According to HSE12, SrAgAuAl3 in P63/mmc, hexagonal has a longitudinal speed of sound in a polycrystal of 4.723 km/s, a transverse speed of sound in a polycrystal of 2.760 km/s and an elastic Debye temperature of 335.3 K.